Computed values

DFT-r2SCAN predicts that Nb(10-10) surface [#194] (4.7 Å film) has a surface energy of 2.20 J m-2. As measured, Nb (Im-3m) has a mean surface energy of 2.1 J/m² (high temperature, printed temperature unit doubtful).
DFT-r2SCAN gives CuMoO4(110) surface [#63] (4.8 Å film) a mean nearest-neighbour (NN) spacing of 1.793 angstrom, a film thickness t from the outermost nuclear positions of 4.711 angstrom and a shortest interatomic distance of 1.690 angstrom.